Calculated properties

PET-MAD-S 1.6 (machine-learned potential) gives tetragonal Pd₉ZnBi₂ intermetallic (P4/mmm) a compression modulus of 132 GPa.